Computed values

compound & symmetry & system & functional & remark & result \\
\hline
LaBi2FeO6 & R3 & cadmium dopant on a bismuth site (CdBi) (6-fold site), 1 of 6 replaced & r²SCAN & - & maximum site-projected spin moment 3.889 μB \\
MgSiO3 & C2/m & (100) surface, 18.8 Å film & PBEsol & doubtful: it includes the strain energy of another functional's geometry & surface energy 0.28 J/m2 \\
Hf2TiS6 & C2/m & sheet, 1 layer & rev-vdW-DF2 & - & effective mass of electrons 0.49 m₀ \\
AgGaSeTe & P3m1 & (11-20)-oriented surface, 7.7 Å slab & PBEsol & - & electron affinity 4.34 eV \\
Co3ZnSi5 & P3m1 & - & SevenNet-0 (machine-learned potential) & - & bulk modulus B 150 GPa \\
NbWCN & Cm & (010) surface, 8.7 Å film & LDA & - & average nearest-neighbor distance 2.100 Å; film thickness measured between the outermost atomic centers 7.181 Å; separation of the closest pair of atoms 1.978 Å \\
FeB-type YNi & - & (001)-oriented surface, 11.0 Å slab & PBE & - & density of electronic states g(E) within roughly 0.2 eV on either side of the Fermi level 0.665 states/eV per atom \\
Zn5S3SeTe & Imm2 & (010)-oriented surface, 7.9 Å slab & PBEsol & - & IP 5.16 eV \\
TaNbC2 & P4/mmm & - & PET-OMAD-S (machine-learned potential) & - & E_form -0.66 eV atom⁻¹ \\
germanium triphosphide (GeP3) & R-3m & (10-11)-oriented surface, 10.3 Å slab & PBE & doubtful: it includes the strain energy of another functional's geometry & surface energy 0.43 J/m2 \\
Zn2PI & R3m & sheet, 4 layers & rev-vdW-DF2 & - & effective mass of electrons 0.16 m₀ \\
diiron boride (Fe2B) & I4/mcm & (101)-oriented surface, 7.9 Å slab & LDA & - & density of electronic states g(E) within roughly 0.2 eV on either side of the Fermi level 1.007 states/eV per atom; spin polarization around the Fermi energy -8.55 %; maximum site-projected spin moment 2.255 μB \\
PdNi2 & P-3m1 & (11-20)-oriented surface, 6.5 Å slab & PBEsol & - & density of electronic states g(E) within roughly 0.2 eV on either side of the Fermi level 1.766 states/eV per atom; spin polarization around the Fermi energy -74.78 %; maximum site-projected spin moment 0.864 μB \\
monoclinic gallium telluride & C2/m & - & PBE+D3(BJ) & - & average layer-to-layer distance 7.266 Å \\
BaAgBi & P63/mmc & (11-20) surface, 4.9 Å film & PBE & doubtful: it includes the strain energy of another functional's geometry & surface energy 0.51 J/m2 \\
Pt2Si & I4/mmm & (100) surface, 11.8 Å film & PW91 & - & density of electronic states g(E) within roughly 0.2 eV on either side of the Fermi level 0.378 states/eV per atom \\
ZrMoTe4 & P21/m & neutral Zr vacancy, 24-atom cell, from the pure elements & rVV10 & - & energy of formation 3.79 eV \\
rock-salt tin selenide & Fm-3m & neutral selenium-on-tin antisite (SeSn), Se-rich environment, 32 atoms per supercell & LAK & doubtful: it includes the strain energy of another functional's geometry & energy of formation 1.27 eV \\
GeAsSe & - & sheet & HSEsol & - & theoretical maximum bandgap in the neighbourhood of the Fermi energy 2.776 eV; theoretical E_LUMO − E_HOMO 2.776 eV \\
In2GaAlO6 & R-3 & (11-20)-oriented surface, 7.9 Å slab & HSE06@PBE & - & theoretical minimum vertical band gap 2.941 eV \\
Ge4Se3S & R3m & - & GLLB-SC & - & hole effective mass mh* harmonically averaged over directions 0.209 m₀ \\
sodium yttrium sulfide (NaYS2) & R-3m & (11-20)-oriented surface, 8.0 Å slab & HSE06@PBE & - & electron affinity 2.10 eV \\
Si3GeSn2 & P3m1 & (11-20) surface, 6.3 Å film, hydrogen-capped & revPBE & doubtful: it includes the strain energy of another functional's geometry & surface formation energy with respect to the bulk and H2 molecules 0.175 J/m2 \\
Sn4SSeTe2 & P2/m & neutral sulfur-on-selenium antisite (SSe), biaxial ε∥ = -1.5%, (001) plane in the ordered lattice's basis, cell size 32 atoms & PBE & - & average nearest-neighbor outward relaxation at the defect site -0.061 Å; max. displacement of host atoms 0.078 Å \\
MnCo2Pd & P4mm & (110) surface, 7.8 Å film & revPBE & doubtful: it includes the strain energy of another functional's geometry & surface energy 1.67 J/m2 \\
Co3Pt2Ni3 & P4mm & - & r²SCAN & - & lattice parameter a 3.637 Å; lattice parameter c 7.257 Å \\
GeSi2O6 & C2 & - & LDA & - & theoretical maximum bandgap in the neighbourhood of the Fermi energy 4.771 eV; theoretical E_LUMO − E_HOMO 4.771 eV \\
NaLiTaNbO6 & R3 & neutral O interstitial, 40-atom cell, from the pure elements & PBE & - & energy of formation 1.44 eV \\
zinc metastannate (ZnSnO3) & C2/m & (001)-oriented surface, 11.8 Å slab & PBE+D3(BJ) & - & IP 7.52 eV \\
InGaAlAs3 & Imm2 & (100) surface, 6.2 Å film & PBEsol & - & IP 5.00 eV \\
Ga3P2As & P-4m2 & neutral P-on-As antisite, 24-atom cell & PBEsol & - & average nearest-neighbor outward relaxation at the defect site -0.062 Å; max. displacement of host atoms 0.065 Å \\
Zn2GaAl3O8 & R-3m & neutral zinc vacancy (VZn), 28-atom simulation cell, with respect to the elemental phases & revPBE+D3(BJ) & - & energy of formation 6.77 eV \\